Formula & Space group & Case & Method & Result \\
\hline
In4Se2S & R-3m & at 1.5 GPa & HSE06+D3(BJ) & near-Fermi-level density of states (DOS, window half-width ≈ 0.2 eV) 0.353 states/eV per atom \\
YSnN2 & R-3m & - & HSE06 hybrid DFT & near-Fermi-level density of states (DOS, window half-width ≈ 0.2 eV) 0.701 states/eV per atom; mean magnitude of the group velocity on the Fermi surface 2.926 10⁵ m/s; modulus of rigidity (Hill average) 68.62 GPa; Young's modulus (Voigt–Reuss–Hill average) 177.6 GPa; elastic stiffness coefficient c11 241.4 GPa; elastic stiffness coefficient c12 72.34 GPa \\
CeFe2Si2 & I4/mmm & - & PBEsol+SOC & near-Fermi-level density of states (DOS, window half-width ≈ 0.2 eV) 1.145 states/eV per atom \\
MoSnPtS6 & Cm & - & r²SCAN+rVV10 & near-Fermi-level density of states (DOS, window half-width ≈ 0.2 eV) 0.296 states/eV per atom \\
MnFeNiGa & F-43m & at 2.5 GPa & HSE06 hybrid DFT & near-Fermi-level density of states (DOS, window half-width ≈ 0.2 eV) 0.828 states/eV per atom; spin polarisation near the Fermi level -68.45 % \\
CaRu2As2 & I4/mmm & - & DFT (PBEsol) & near-Fermi-level density of states (DOS, window half-width ≈ 0.2 eV) 0.301 states/eV per atom; directionally averaged bare plasma frequency 3.832 eV; bare in-plane plasma frequency ωp,ab 3.404 eV; Drude plasma energy ħω_p along the c axis 4.569 eV; directionally averaged resistivity–mean free path product 19.68 10⁻¹⁶ Ω m²; ρλ figure of merit for basal-plane transport 24.30 10⁻¹⁶ Ω m² \\
CaRh2P2 & I4/mmm & - & TPSS & near-Fermi-level density of states (DOS, window half-width ≈ 0.2 eV) 0.565 states/eV per atom \\
Ir5Si & Cmmm & using the Co5Si cell parameters & r2SCAN meta-GGA & near-Fermi-level density of states (DOS, window half-width ≈ 0.2 eV) 0.531 states/eV per atom \\